Computed values

| Crystal | Symmetry | Case | Functional | ΔE_sub [eV] |
|---|---|---|---|---|
| A15 niobium-tin | Pm-3n, #223 | calcium at the tin position, 1 out of 8 | MACE-MPA-0 (machine-learned potential) | 3.21 |
| hcp Ni | P63/mmc | Pt substituting for Ni, 1 in 36 | r²SCAN+rVV10 | -0.18 |